Calculated properties

Calculations on Fe at the vanadium position in trigonal C1 N2 V1 Zr2 (P3m1) (1 in 4) with v2-sregTM yield a D(E) averaged from about 0.4 eV below to about 0.4 eV above EF of 0.275 states/eV per atom, a DOS spin polarization near EF of -2.43 %, a total magnetic moment per cell of 3.136 μ_B and a largest atomic spin magnetic moment of 1.663 μ_B.

Calculations on Pb at the Al position in tetragonal ordered TiCo2Ga0.5Al0.5 (P4/mmm) (1 in 4) with BEEF-vdW yield a D(E) averaged from about 0.4 eV below to about 0.4 eV above EF of 0.503 states/eV per atom, a DOS spin polarization near EF of 52.30 %, a total magnetic moment per cell of 9.005 μ_B and a largest atomic spin magnetic moment of 0.786 μ_B.

With LDA, we obtain for a neutral Te vacancy (next to 1 Ga and 5 In) in In2GaTe2Se (I4mm) (30-atom cell) a D(E) averaged from about 0.4 eV below to about 0.4 eV above EF of 0.366 states/eV per atom.

Calculations on hexagonal La3 Ni1 Pt2 Zn3 (P-62m) with GGA-PBEsol yield a D(E) averaged from about 0.4 eV below to about 0.4 eV above EF of 0.651 states/eV per atom.

Calculations on a neutral Mo-on-Pd antisite in MoPd4 (I4/m) (30-atom cell) with HISS yield a D(E) averaged from about 0.4 eV below to about 0.4 eV above EF of 0.532 states/eV per atom.

Calculations on Sb at the C position (site 1 of 3) in triclinic C3 Cu2 S3 (P-1) (1 in 12) with HSE12s yield a D(E) averaged from about 0.4 eV below to about 0.4 eV above EF of 0.198 states/eV per atom.

With HSE, we obtain for a neutral Ru-on-Ga antisite (next to 3 Ru and 6 Sc) in ScRuGa (P-62m) (27-atom cell) a D(E) averaged from about 0.4 eV below to about 0.4 eV above EF of 0.356 states/eV per atom.

Calculations on hexagonal Mo1 Ni7 (P-6m2) with LDA yield a D(E) averaged from about 0.4 eV below to about 0.4 eV above EF of 1.423 states/eV per atom.

With HSE, we obtain for monoclinic ordered Ge0.5Si3Sn0.5C3 (Cm) a D(E) averaged from about 0.4 eV below to about 0.4 eV above EF of 0.063 states/eV per atom.

Calculations on Zn at the In position in rhombohedral Ag5 In1 (R3m) (1 in 4) with GGA-PBEsol (remark: doubtful) yield a D(E) averaged from about 0.4 eV below to about 0.4 eV above EF of 0.270 states/eV per atom.

Calculations on monoclinic C9 Ge5 Si2 (Pm) with GFN1-xTB (tight binding) yield a D(E) averaged from about 0.4 eV below to about 0.4 eV above EF of 0.219 states/eV per atom, a polycrystalline shear modulus in the Voigt-Reuss-Hill approximation of 52.06 GPa, an E_Hill of 135.8 GPa and a Poisson's ratio (Voigt–Reuss–Hill average) of 0.304.

With GGA-PBEsol, we obtain for a neutral Sn-on-Ca antisite (site 1 of 4) in Ca7Sn2GeN2 (Cmmm) (24-atom cell) a D(E) averaged from about 0.4 eV below to about 0.4 eV above EF of 0.243 states/eV per atom.

With r²SCAN+rVV10, we obtain for rhombohedral C5 Ge3 Pb1 Sn1 (R3m) a D(E) averaged from about 0.4 eV below to about 0.4 eV above EF of 0.215 states/eV per atom.

With GGA-PBEsol, we obtain for Ag at the In position in hexagonal In2 Rh3 Y3 (P63/mcm) (1 in 8) a D(E) averaged from about 0.4 eV below to about 0.4 eV above EF of 0.663 states/eV per atom.

Calculations on rhombohedral Ba8 Cu1 Pd3 (R-3m) with HSE yield a D(E) averaged from about 0.4 eV below to about 0.4 eV above EF of 0.653 states/eV per atom.

With r²SCAN, we obtain for Ga at the Ge position in tetragonal Ge1 Hf2 (I4/mcm) (1 in 8) a D(E) averaged from about 0.4 eV below to about 0.4 eV above EF of 0.444 states/eV per atom.

With GGA-PBEsol, we obtain for neutral La on the Pd site (9-fold site) in trigonal La1 Pd1 Tl1 (P31m) (27-atom cell) a D(E) averaged from about 0.4 eV below to about 0.4 eV above EF of 0.693 states/eV per atom.

With HSEsol, we obtain for a neutral vacancy on the Zn sublattice in tetragonal Ni1 Pt1 Ti1 Zn1 (I-4m2) (32-atom cell) (remark: doubtful: the average over energy may be far from the value at the Fermi level itself, and can even change the other way) a D(E) averaged from about 0.4 eV below to about 0.4 eV above EF of 0.268 states/eV per atom.

Calculations on hexagonal Mo1 Si1 Ta1 (P-62m) with GGA-PBEsol yield a D(E) averaged from about 0.4 eV below to about 0.4 eV above EF of 0.385 states/eV per atom.

Calculations on a neutral vacancy on the Cu sublattice in monoclinic Ag1 Au1 Cu1 In3 (C2/m) (36-atom cell) with r²SCAN+rVV10 yield a D(E) averaged from about 0.4 eV below to about 0.4 eV above EF of 0.326 states/eV per atom.

Calculations on Zr substituting for Ta (3-fold site) in Ta3AlC2 (P63/mmc) (1 in 24) with r²SCAN yield a D(E) averaged from about 0.4 eV below to about 0.4 eV above EF of 0.225 states/eV per atom.

Calculations on In3Ga3N4As2 (Cm) with HSE12s yield a D(E) averaged from about 0.4 eV below to about 0.4 eV above EF of 0.053 states/eV per atom.

With r²SCAN+D3(BJ), we obtain for a neutral Cu interstitial in HfZrCu2Sn4 (P4mm) (32-atom cell) a D(E) averaged from about 0.4 eV below to about 0.4 eV above EF of 0.357 states/eV per atom.

Calculations on a neutral interstitial B atom in trigonal Cu3 Ni1 Si2 Sr2 (P3m1) (32-atom cell) with BEEF-vdW yield a D(E) averaged from about 0.4 eV below to about 0.4 eV above EF of 0.392 states/eV per atom.